a free-standing ZrO2 slab (parent phase: polar orthorhombic Pca21, orientation: (111), cation layers: 6) (polar axis c, with 1 × (OH⁻ added on the positive face and H⁺ added on the negative face), doped with 2 N for O and 1 O vacancy per 46 Å² cell, dopants in the outermost cation layer at the polarization's negative face) was studied in r²SCAN+rVV10 (remark: not checked against measurements; includes a lasting rearrangement of the host), where its solution energy with NH3 consumed and H2O released equals 2.413 eV per N.